| formula | symmetry | system | theory | remark | result |
|---|---|---|---|---|---|
| orthorhombic ThOs2B2 | No. 70 | (0 0 1) slab, Os termination above ThB2 | DFT-r2SCAN | - | specific surface energy 2.41 J m-2 |
| KHg2RuBr8 | P-1 | - | r2SCAN+rVV10 | - | E_hull 26 meV atom⁻¹; cohesive energy 2.46 eV/atom; volumetric mass density 5.53 g/cm³; spin-orbit-corrected formation energy per atom -0.713 eV/atom |
| α-Al2O3 | No. 167 | Cl_O-Y_Al complex | DFT-HSE06 | the host may rearrange around Cl_O–Y_Al(-1); the host may rearrange around Cl_O(-1) | E_bind (energy released on pairing) for E_F at the CBM 0.23 eV |
| Ca6Au5Ge | Cmmm | neutral Ge vacancy, Ge-rich | DFT-r2SCAN | - | formation enthalpy 1.03 eV |